First-principles data

unsupported (101) nanosheet comprising 8 cationic layers of orthorhombic Pca21-Hf₀.₅Zr₀.₅O₂, P_s along c, interleaved Hf and Zr atomic layers, double-sided HCl adsorption, 3 per side per 37 Å² cell / r2SCAN+rVV10 (remark: not checked against measurements; the bare film is only metastable; it may have no barrier to the lower form; sensitive to the arrangement of H; only metastable) / IP − IP_bare (each from the bulk valence band edge and averaged over both faces): 2.11 eV